Within HSE06-D3//r2SCAN+rVV10, AlMe2F adsorbed on α-cristobalite SiO2(101) with 4.9 single silanols per nm² (adsorbed without dissociation, 0.61/nm²) (remark: the same calculation in r2SCAN+rVV10 missed its lab check; counts from the monomer, though the vapour can be largely dimers) is found to have an adsorbate binding energy E$_{b}$ (more negative = stronger binding) of -1.59 eV.

Within DFT (r2SCAN), amorphous W$_{2}$N with one W atom replaced by V (unweighted average over sites) (remark: not checked against measurements; a learned potential made the glass) is found to have a substitutional energy with respect to bulk vanadium and bulk tungsten of -0.68 eV.

Within ωB97M(2)//PBE0-D3(BJ), the gas-phase reaction V(SMe)4 → V(SMe)3 + SMe (remark: not checked against measurements) is found to have a BDE at 298 K of 287.1 kJ mol⁻¹.

Within HSE06 ΔSCF on r2SCAN+rVV10 geometries, a surface Hf atom (bonded to 6 O; 1.5 Å below the adsorbate-free surface's top heavy atom) beside the adsorbed product of the step O-H* + (O)2Hf(C5H5)(NMe2)* → (O)3Hf(C5H5)* + HNMe2 (earlier: HfCp(NMe2)3 binds at O-H and loses NMe2 as HNMe2, then the grafted group loses NMe2 as HNMe2 to another O-H) on hydroxylated monoclinic HfO2(-111), with 2.3 terminal OH and 2.3 bridging OH per nm² (coverage 0.76 per nm²) (remark: its lab check passed, but had no case like this; its calibration, in a metal, may not carry over; the product may have lower forms; less sure for a transition metal in a compound) is found to have a BE(Hf 4f7/2) relative to E$_{vac}$ of the surface prior to adsorption (single-line experimental calibration) of 21.76 eV.

Within rev-vdW-DF2//r2SCAN+rVV10, the reaction HfCp(NMe2)3 → C11H22HfN3* + H* (by C-H scission; HfCp(NMe2)3 = (cyclopentadienyl)tris(dimethylamido)hafnium) at a full inhibitor layer of 1-hexyne (bound by BuCCH → C6H9* + ½ H2; 6.3 per nm²) on bare (0001) face of ruthenium (in-plane cell area 1.57 nm²) (remark: not checked against measurements; from a constrained structure, not a true saddle) is found to have a transition-state energy referenced to the reactants at infinite separation of 8.44 eV, a barrier height measured from the adsorbed state of 8.97 eV and a shift of the transition-state energy by the inhibitor, inhibited less uninhibited surface, each at its best site of 10.77 eV.

Within DFT (LDA), TiO$_{2}$ in the anatase structure with Ti-site substitution of 1 Sn per 8 f.u. ((101) film at +2% biaxial strain, space group Cm, the ideal anatase cell's axes) (remark: the same calculation in PBEsol on the r2SCAN+rVV10 structure missed its lab check) is found to have a high-frequency dielectric constant along a of 6.53, an electronic dielectric constant ε$_{∞}$ along b of 6.26 and an ε$_{∞}$ along c of 5.96.

Within r2SCAN on r2SCAN+rVV10 geometries, a Cl atom (bonded to 3 F) of intact adsorbed ClF3 on amorphous Al$_{2}$O$_{3}$ surface with OH at an areal density of 7.2 nm⁻² (adsorbed at an areal density of 0.90/nm²) (remark: one small patch, and a learned potential made the glass; the surface is metastable, as it has a lower form; at best metastable, as a reacted form is lower) is found to have a ground-state QTAIM charge of Cl of 1.20 e.

The band of the antisymmetric N-H stretch of NH2 bonded to Si (the lower in wavenumber of 2 such; one mode per cell) at the reacting site after the step N-H* + MoO2Cl2 → N-MoO2Cl* + HCl on (NH$_{2}$ + H)/Si(100)-(2×1) with one pair on every dimer and all pairs oriented alike along the row (1.2 nm² per periodic cell) was studied in DFT-PBEsol (remark: not checked against measurements; the product may have lower forms), where its IR intensity per cell from the dynamic dipole normal to the surface equals 2.2 km/mol.

Within DFT (r2SCAN), Hf$_{0.5}$Zr$_{0.5}$O$_{2}$ (polar orthorhombic, Pca2_1) co-doped with Al on 6.25% and Sc on 6.25% of cation sites, with charge-compensating vacancies on 3.12% of the O sublattice (fully relaxed Hf$_{14}$Zr$_{14}$Al$_{2}$Sc$_{2}$O$_{62}$ supercell, one special quasi-random structure) (remark: not checked against measurements; a more distorted form of the stress-free polar phase is lower; uncertain, as one strain is very soft) is found to have a bulk modulus K (VRH) of 190 GPa and a polycrystalline shear modulus in the Hill approximation of 82 GPa.

the decomposition of surface-bound cyclopentadienyl into an adsorbed CCHCHCHCH ring and one hydrogen adatom on the silicon-terminated (10$\bar{1}$2) face of NbSi$_{2}$ was studied in rev-vdW-DF2 (remark: not checked against measurements; the surface itself rearranges), where its Δ$_{r}$E for separately adsorbed species equals -0.51 eV.

Within scalar-relativistic PBE0, a free pair of neutral magnesium and calcium atoms (zero of energy at infinitely separated atoms, lowest electronic state obtained) (remark: not checked against measurements) is found to have an interaction potential at an internuclear distance of 2.6 Å of 1.207 eV, an interaction potential at an internuclear distance of 2.8 Å of 0.628 eV, an interaction potential at an internuclear distance of 3 Å of 0.261 eV, an interaction potential at an internuclear distance of 3.25 Å of 0.008 eV and an interaction potential at an internuclear distance of 3.5 Å of -0.108 eV.

Within hybrid DFT (HSE06), Rh$_{Si}$ in zinc blende Si$_{0.5}$Ge$_{0.5}$ (ordered alloy, total magnetic moment 1 μB for q = 0 and 0 μB for q = -1) (remark: the same atoms are lower as another defect) is found to have a mass-weighted atomic displacement between the relaxed 0 and -1 charge states of 3.29 amu^½ Å and a maximum atomic displacement between charge states 0 and -1 of 0.17 angstrom.

the gas-phase dissociative ionization e⁻ + InF2 → InF⁺ + F + 2 e⁻ was studied in B2GP-PLYP-D3(BJ)//ωB97X-D3(BJ) (remark: not checked against measurements), where its 0 K thermochemical limit for the reaction equals 12.51 eV.

Within HSE06 on r2SCAN geometries, an O atom (bonded to 4 In; 3.27 Å from the defect) at an O vacancy (charge +2; the missing O was bonded to 2 In, 1 Ga and 1 Zn; nearest metals Zn at 2.5 Å, In at 2.8 Å, Ga at 2.8 Å, In at 3.3 Å and In at 3.5 Å) in amorphous phase of In-Ga-Zn-O with 3:2:1 cation stoichiometry (remark: such values missed their lab check; a learned potential made the glass; includes a lasting rearrangement of the glass) is found to have a nuclear quadrupole coupling constant C_Q of ¹⁷O of 2.27 MHz.

Within HSE06 on r2SCAN+rVV10 geometries, calcium-doped o-HfO$_{2}$ (Pbcn), dopant content 3.12% of cation sites, compensating oxygen-vacancy content 1.56% of oxygen sites (lattice-matched to the polar phase's (001) plane under -3% biaxial strain, own minimum-energy orientation, cation disorder from a single Hf$_{31}$CaO$_{63}$ SQS) (remark: not checked against measurements) is found to have a HOMO energy relative to the polar Pca2_1 film, anion-aligned of -0.31 eV and a lowest unoccupied level relative to that of the polar Pca21 film, aligned at the anions of -0.34 eV.

Within ωB97M-V//ωB97X-D3(BJ), gaseous TaBr4⁺ (cation of: tantalum tetrabromide) is found to have a spin multiplicity of the lowest electronic state of 1.

antipolar HfO$_{2}$ (orthorhombic, Pbca, No. 61) with site occupancies of 12.5% Nb (cation) and 6.25% N (anion) (fully relaxed Hf$_{28}$Nb$_{4}$O$_{60}$N$_{4}$ supercell, one special quasi-random structure) was studied in DFT (r2SCAN) (remark: not checked against measurements), where its calculated band-gap energy (counting any defect levels) equals 2.82 eV.

hydrolysis of the Si–N bond in the silicon nitride cluster model Si(OH)$_{3}$-NH$_{2}$ by water in aqueous solution (pure water, 6 explicit water molecules added, via the associative pathway) was studied in r2SCAN-D4/SMD//B3LYP-D4 (remark: this method missed its lab check; the change with temperature is unreliable; ωB97M-V's Si-N barriers are far below those from measured etch rates), where its log10(k$_{Eyring}$/s⁻¹) per bond at 80 °C in pure water equals 7.2 and its log10(k$_{Eyring}$/s⁻¹) per bond at 160 °C in pure water equals 6.4.

Within DFT (r2SCAN), hexagonal Lu$_{3}$Ni$_{8}$Al (#194) (relaxed using the r2SCAN functional) is found to have an average Fermi velocity of 2.18 ×10⁵ m/s.

Within rev-vdW-DF2, Si$_{3}$H$_{8}$ on Si-terminated HfSi(210) (b < c < a setting) (remark: an adsorbate has partly split) is found to have a minimum adsorbate–surface Si–Hf distance of 2.74 angstrom, a shortest bond from adsorbate Si to surface Si of 2.76 angstrom, a minimum adsorbate–surface H–Hf distance of 1.99 angstrom, a longest Si-H bond length in the adsorbate of 1.65 angstrom and a maximum Si-Si bond length within the adsorbate of 2.84 angstrom.

HCN adsorbed on Al/Sc-terminated Al3Sc(111) was studied in RPBE//rev-vdW-DF2 (remark: the same calculation in rev-vdW-DF2 missed its lab check), where its adsorption energy ΔE$_{ads}$ (exothermic negative) equals -0.90 eV and its formation energy E$_{f}$ with respect to gaseous CH$_{4}$, NH$_{3}$ and H$_{2}$ equals 2.31 eV.

Within optB88-vdW//rev-vdW-DF2, H$_{2}$ on Mo(110) at an initial Cp coverage of 1.7 nm⁻² (slab cell with a surface area of 1.75 nm²) (remark: the same calculation in rev-vdW-DF2 missed its lab check on clean surfaces; it may split as it lands; the clean surface's cell may differ in width) is found to have a coverage-induced change in adsorption energy from the clean surface (positive if weaker) of 0.03 eV.

Within DFT (LDA), zinc blende AlN with Gd on 16.7% of the cation sites (stress-free, one quasi-random Al40Gd8N48 cell) (remark: not checked against measurements) is found to have an energy relative to the wurtzite phase of 70.5 meV per formula unit.

the gas-phase dissociative ionization e⁻ + SnMe3(OiPr) → SnMe2(OiPr)⁺ + CH3 + 2 e⁻ was studied in PBE0-D3(BJ)//ωB97X-D3(BJ) (remark: not checked against measurements), where its 0 K thermochemical limit for the reaction equals 9.21 eV.

An O atom (bonded to 2 In and 1 Ga; 3.32 Å from the defect) at interstitial H (charge +1; as a hydroxyl; nearest metals Zn at 2.4 Å, In at 2.5 Å, Ga at 2.6 Å, Ga at 2.9 Å and In at 2.9 Å) in amorphous phase of In-Ga-Zn-O with 3:1:2 cation stoichiometry was studied in HSE06 on r2SCAN geometries (remark: such values missed their lab check; a learned potential made the glass; includes a lasting rearrangement of the glass), where its nuclear quadrupole coupling constant C_Q of ¹⁷O equals 5.06 MHz.

Within r2SCAN+rVV10, a substrate-free Hf$_{0.5}$Zr$_{0.5}$O$_{2}$ film 5 cation layers thick, cut parallel to the ($\bar{1}$11) plane of the monoclinic P21/c crystal (alternating Hf and Zr planes, 5 H$_{2}$O adsorbed per 44 Å² cell on each surface) (remark: not checked against measurements; some molecules are loosely bound and turn easily; sensitive to the arrangement of H) is found to have an interlayer spacing between cation layers 1 and 2 (numbered from the surface with the higher vacuum level) of 3.144 angstrom, an interlayer spacing between cation layers 2 and 3 (numbered from the surface with the higher vacuum level) of 3.153 angstrom, an interlayer spacing between cation layers 3 and 4 (numbered from the surface with the higher vacuum level) of 3.155 angstrom and an interlayer spacing between cation layers 4 and 5 (numbered from the surface with the higher vacuum level) of 3.146 angstrom.

The reaction H(g) + SiH3* → SiH2* + H2(g) (abstraction by a radical) at a surface Si atom on 4H-SiC(11$\bar{2}$0) that is otherwise covered with H (neighbouring C atom carrying H, lateral cell area 1.07 nm²) was studied in r2SCAN+rVV10 (remark: not checked against measurements), where its net reaction energy including product desorption, from separated reactants to separated products equals -0.88 eV.

the intrinsic stacking fault on (111) in a random zinc-blende Ga0.25Al0.75Sb alloy (without segregation) was studied in PBEsol on r2SCAN geometries (remark: the same calculation in r2SCAN missed its lab check), where its planar fault energy equals 25.7 mJ/m².

the formation of the ZrCl$_{3}$(CO)⁺/Cl⁻ ion pair in electron collisions with free ZrCl$_{4}$(CO) molecules was studied in r2SCAN-D4//ωB97X-D3(BJ) (remark: not checked against measurements), where its 0 K thermochemical limit for the reaction equals 8.18 eV.

Within DFT (r2SCAN), a Zn atom (neighbours O at 1.94, 1.96 and 1.97 Å; nearest metal Zn at 2.67 Å; 1.73 Å from the defect) at an O vacancy (charge +1; the missing O was bonded to 4 Zn; nearest metals Zn at 1.7 Å, Zn at 1.7 Å, Zn at 2.2 Å, Zn at 3.2 Å and Zn at 3.3 Å) in a-Ga-Zn-O (cation ratio Ga:Zn = 1:2) (remark: a learned potential made the glass; the structure isn't a minimum in HSE06; this form is never the stable one in HSE06) is found to have a s-like net spin within the atom's PAW radius of 0.054 electrons, a spin-up minus spin-down p occupancy of the atom's PAW sphere of 0.060 electrons and a d spin density integrated over the atom's PAW sphere of 0.011 electrons.

Within rev-vdW-DF2 with spin-orbit coupling, parallel-stacked bilayer WSe$_{2}$ in AbA BcB registry (biaxial strain of -2%, stacking sequence read from the bottom up, capital letters denote anions) (remark: not checked against measurements) is found to have a K-point splitting of the top two valence bands of 53 meV and a ΔV (electrostatic potential averaged over atomic sites, top layer − bottom layer) of -42.2 mV.

Within DFT (r2SCAN), F at the Σ5 (001) twist grain boundary in fcc Ir (energetically preferred site, 0.74 nm² of boundary area per solute atom) is found to have a distance between the fluorine solute and its closest iridium neighbor of 2.03 angstrom, a Bader charge on the F solute atom of -0.66 e and a site volume of the F solute from Voronoi tessellation of 15.6 Å³.